Calculated properties

We ran a calculation of effective masses (r2SCAN on HSE06's structure, without spin-orbit coupling) on InAl$_{2}$N$_{3}$ [No. 36] and found that its energy separation between the VBM and the opposite-spin valence band edge is 0.00 eV.